quartz (O2Si) (space group #154), Pd replacing Si / r²SCAN / displacement of the Pd atom from the lattice site (charge -4) 1.28 Å